When an O atom (bonded to 1 In, 2 Ga and 1 Zn; 3.11 Å from the defect) at an O vacancy (charge 0; the missing O was bonded to 3 In and 1 Ga; nearest metals In at 1.9 Å, In at 2.0 Å, In at 2.5 Å, Ga at 2.5 Å and Ga at 2.9 Å) in glassy InGaZnO4 is calculated with DFT-r2SCAN (remark: such values missed their lab check; a learned potential made the glass), the quadrupole coupling C_Q of ¹⁷O is -2.03 MHz and the field-gradient asymmetry η is 0.69.

When an O atom (bonded to 2 In and 1 Ga; 3.93 Å from the defect) at an O vacancy (charge 0; the missing O was bonded to 1 In, 1 Ga and 1 Zn; nearest metals Ga at 1.4 Å, In at 1.8 Å, Zn at 2.4 Å, Zn at 3.2 Å and Zn at 3.3 Å) in a-InGaZnO (In:Ga:Zn = 1:1:2) is calculated with HSE06 on r2SCAN geometries (remark: such values missed their lab check; a learned potential made the glass), the quadrupole coupling C_Q of ¹⁷O is 5.81 MHz.

We ran LAK on r2SCAN geometries on an O atom (bonded to 3 Ga; 1.85 Å from the defect) at interstitial H (charge -1; as a hydroxyl; nearest metals Ga at 2.4 Å, Ga at 2.5 Å, Ga at 2.5 Å, Ga at 2.6 Å and Ga at 2.9 Å) in glassy Ga2O3 (remark: such values missed their lab check; a learned potential made the glass; metals trap two of the electrons, and in HSE06 such forms are almost never as stable as charge +1) and found that its quadrupole coupling C_Q of ¹⁷O is 3.92 MHz.

We ran DFT-r2SCAN on an O atom (bonded to 4 In; 3.58 Å from the defect) at interstitial H (charge -1; as a hydroxyl; nearest metals In at 2.9 Å, In at 2.9 Å, In at 2.9 Å, In at 3.0 Å and In at 3.0 Å) in amorphous In2O3 (remark: such values missed their lab check; a learned potential made the glass; it may ionize in a larger cell; metals trap two of the electrons, and in HSE06 such forms are almost never as stable as charge +1; includes a lasting rearrangement of the glass) and found that its quadrupole coupling C_Q of ¹⁷O is 1.87 MHz and its field-gradient asymmetry η is 0.28.

We ran DFT-r2SCAN on an O atom (bonded to 1 In, 1 Ga and 2 Zn at 1.88 to 2.23 Å) in a-InGaZnO (In:Ga:Zn = 2:1:1) (quenched structure 5, no defects) (remark: such values missed their lab check; a learned potential made the glass; the sign means little, as η is near 1) and found that its quadrupole coupling C_Q of ¹⁷O is 1.24 MHz and its field-gradient asymmetry η is 0.92.

When an O atom (bonded to 3 Ga; 3.16 Å from the defect) at an O vacancy holding one H (charge -1; as H on metal; the missing O was bonded to 2 Ga and 1 Zn; nearest metals Ga at 1.2 Å, Ga at 1.8 Å, Zn at 2.5 Å, Ga at 3.3 Å and Ga at 3.3 Å) in amorphous GaZnO_x (Ga/Zn = 5/1) is calculated with DFT-r2SCAN (remark: such values missed their lab check; a learned potential made the glass; metals trap two of the electrons, and in HSE06 such forms are almost never as stable as charge +1), the quadrupole coupling C_Q of ¹⁷O is 3.47 MHz and the field-gradient asymmetry η is 0.36.

When an O atom (bonded to 3 In and 1 Ga; 2.46 Å from the defect) at interstitial H (charge -1; as a hydroxyl; nearest metals Zn at 2.3 Å, Ga at 2.5 Å, In at 2.7 Å, In at 2.7 Å and In at 2.7 Å) in amorphous In-Ga-Zn oxide (In:Ga:Zn = 3:2:1) is calculated with LAK on r2SCAN geometries (remark: such values missed their lab check; a learned potential made the glass; it may ionize in a larger cell; metals trap two of the electrons, and in HSE06 such forms are almost never as stable as charge +1; includes a lasting rearrangement of the glass), the quadrupole coupling C_Q of ¹⁷O is -2.93 MHz.

We ran HSE06 on r2SCAN geometries on an O atom (bonded to 4 Zn at 1.94 to 2.06 Å) in amorphous Ga-Zn oxide (Ga:Zn = 1:5) (defect-free, quenched sample 1) (remark: such values missed their lab check; a learned potential made the glass) and found that its quadrupole coupling C_Q of ¹⁷O is -2.85 MHz.

We ran DFT-r2SCAN on an O atom (bonded to 4 Zn; 2.98 Å from the defect) at an O vacancy (charge +2; the missing O was bonded to 2 Ga and 1 Zn; nearest metals Ga at 1.9 Å, Ga at 2.0 Å, Zn at 2.2 Å, Zn at 3.1 Å and Ga at 3.2 Å) in amorphous Ga-Zn oxide (Ga:Zn = 1:1) (remark: such values missed their lab check; a learned potential made the glass) and found that its quadrupole coupling C_Q of ¹⁷O is -2.33 MHz and its field-gradient asymmetry η is 0.42.

When an O atom (bonded to 1 In, 1 Ga and 1 Zn at 1.96 to 2.04 Å) in amorphous In-Ga-Zn oxide (In:Ga:Zn = 5:1:3) (defect-free, quenched sample 3) is calculated with DFT-r2SCAN (remark: such values missed their lab check; a learned potential made the glass), the quadrupole coupling C_Q of ¹⁷O is 4.85 MHz and the field-gradient asymmetry η is 0.45.

When an O atom (bonded to 2 In, 1 Ga and 1 Zn; 3.42 Å from the defect) at an O vacancy holding one H (charge +1; as H on metal; the missing O was bonded to 1 In and 3 Zn; nearest metals In at 2.0 Å, Zn at 2.1 Å, Zn at 2.2 Å, Zn at 2.7 Å and Zn at 3.2 Å) in amorphous In-Ga-Zn oxide (In:Ga:Zn = 3:1:1) is calculated with LAK on r2SCAN geometries (remark: such values missed their lab check; a learned potential made the glass), the quadrupole coupling C_Q of ¹⁷O is 2.51 MHz.

We ran r2SCAN with semicore states on an O atom (bonded to 1 In and 3 Zn at 1.93 to 2.09 Å) in amorphous InZnO_x (In/Zn = 1/3) (quenched structure 1, no defects) (remark: such values missed their lab check; a learned potential made the glass) and found that its quadrupole coupling C_Q of ¹⁷O is -2.16 MHz.